DFT results

Formula; Functional; Interfacial energy [J/m²]
Si(110) with a Zr3Ir overlayer; DFT (r2SCAN); -0.20
Si(111) with a Cr3Ga overlayer; DFT (r2SCAN); 0.67
RhAs on Si(001); DFT (r2SCAN); 0.11
β-Ga2O3(001) with a MoB overlayer; DFT (r2SCAN); 2.19
Si(100) with an Er5Si3 overlayer, with interfacial Pd; DFT (r2SCAN); 0.26
YB12 on Ge(111); DFT (r2SCAN); 1.49
ZrGe2 on CdZnTe2(001); DFT (r2SCAN); 0.37
Si(111) with a Zr2Si overlayer, with interfacial Zn; DFT (r2SCAN); 0.78